First-principles data

## a-GaZnO (Ga:Zn = 1:1), O atom (bonded to 2 Ga and 1 Zn at 1.83 to 1.90 Å) (the higher in coupling of 2 such), defect-free, melt-quenched sample 8
r²SCAN results
remark: such values missed their lab check; a learned potential made the glass
NQCC C_Q for ¹⁷O: 5.88 MHz
quadrupolar asymmetry parameter ηQ: 0.14

## amorphous In-Zn oxide (In:Zn = 5:1), O atom (bonded to 4 In; 2.77 Å from the defect) at interstitial H (charge -1; as H on metal; nearest metals In at 1.9 Å, In at 2.0 Å, In at 2.9 Å, In at 3.1 Å and In at 3.3 Å)
LAK on r2SCAN geometries results
remark: such values missed their lab check; a learned potential made the glass; usually not the lowest form at this charge; includes a lasting rearrangement of the glass
NQCC C_Q for ¹⁷O: 2.61 MHz

## a-InZnO (In:Zn = 2:1), O atom (bonded to 3 In and 1 Zn at 2.04 to 2.24 Å), defect-free, melt-quenched sample 8
HSE06 on r2SCAN geometries results
remark: such values missed their lab check; a learned potential made the glass
NQCC C_Q for ¹⁷O: 1.46 MHz

## amorphous In-Ga-Zn oxide (In:Ga:Zn = 2:1:2), O atom (bonded to 1 In, 1 Ga and 2 Zn; 2.49 Å from the defect) at an O vacancy (charge 0; the missing O was bonded to 2 In and 2 Ga; nearest metals In at 1.9 Å, Ga at 2.1 Å, Ga at 2.2 Å, In at 2.4 Å and Zn at 2.9 Å)
LAK on r2SCAN geometries results
remark: such values missed their lab check; a learned potential made the glass; it may ionize in a larger cell; the sign means little, as η is near 1
NQCC C_Q for ¹⁷O: -2.36 MHz

## amorphous Ga-Zn oxide (Ga:Zn = 2:1), O atom (bonded to 3 Ga and 1 Zn; 3.46 Å from the defect) at an O vacancy (charge 0; the missing O was bonded to 2 Ga and 2 Zn; nearest metals Ga at 1.6 Å, Ga at 1.8 Å, Zn at 2.5 Å, Zn at 2.6 Å and Zn at 2.8 Å)
HSE06 on r2SCAN geometries results
remark: such values missed their lab check; a learned potential made the glass
NQCC C_Q for ¹⁷O: -1.15 MHz

## amorphous oxide with a metal composition of In:Ga:Zn = 3:1:1, O atom (bonded to 2 In, 1 Ga and 1 Zn; 3.98 Å from the defect) at interstitial H (charge +1; as a hydroxyl; nearest metals Ga at 2.4 Å, In at 2.6 Å, Ga at 2.6 Å, In at 2.9 Å and In at 2.9 Å)
HSE06 on r2SCAN geometries results
remark: such values missed their lab check; a learned potential made the glass
NQCC C_Q for ¹⁷O: -2.19 MHz

## amorphous oxide with a metal composition of In:Ga:Zn = 3:1:2, O atom (bonded to 1 In, 1 Ga and 1 Zn; to 1 In, 1 Ga and 2 Zn without the defect; 2.65 Å from the defect) at two interstitial H from a split H2 (charge 0; as one H on metal and a hydroxyl; the metals nearest to either H are Zn at 1.6 Å, Zn at 1.9 Å, Ga at 2.3 Å, Zn at 2.5 Å and In at 2.7 Å)
r²SCAN results
remark: such values missed their lab check; a learned potential made the glass; includes a lasting rearrangement of the glass
NQCC C_Q for ¹⁷O: 5.21 MHz
quadrupolar asymmetry parameter ηQ: 0.64

## a-InGaO (In:Ga = 1:1), O atom (bonded to 3 In and 1 Ga; to 3 In without the defect; 2.34 Å from the defect) at an O vacancy holding one H (charge +1; as H on metal; the missing O was bonded to 2 In and 1 Ga; nearest metals Ga at 1.7 Å, In at 2.2 Å, In at 2.3 Å, In at 3.6 Å and In at 3.7 Å)
HSE06 on r2SCAN geometries results
remark: such values missed their lab check; a learned potential made the glass
NQCC C_Q for ¹⁷O: 2.89 MHz